When fergusonite YNbO4 is calculated with DFT (r2SCAN), the conduction-band effective mass at 8° from the c axis is 1.1 mₑ, the electron effective mass at 8° from the normal to the bc plane is 2.0 mₑ and the electron effective mass along b is 4.6 mₑ.